Calculated properties

Q: What does HSE06+D3(BJ) give for rhombohedral LuH$_2$I (R-3m, No. 166)?
A: The calculated E$_g$ (direct) is 2.715 eV, the m$_h$* (harmonic average over directions) is 0.366 mₑ, the G$_{VRH}$ is 29.73 GPa, the VRH-averaged elastic modulus E is 73.23 GPa, the elastic tensor component C$_{11}$ is 142.2 GPa and the elastic tensor component C$_{12}$ is 32.37 GPa.